First-principles data

CsF8Ga4H3O4 (space group Cm), gap: G0W0, wavelength: 589, thickness: 500 / r2SCAN with independent particles and G0W0's gap, where absorption reaches 1 per μm (remark: by direct transitions alone, 0.54 eV above the indirect gap) / threshold energy hν for an absorption coefficient of 1 per micron: 7.10 eV